Simulation summary

DFT-r2SCAN gives Cl_Ni at the (111) twin boundary of MnP-type NiSi (substituting on the most compressed Ni site, one solute atom per 1.14 nm²) (remark: not checked against measurements) a solute segregation energy, referenced to a substitutional site in bulk NiSi (negative values favour segregation) of -0.46 eV.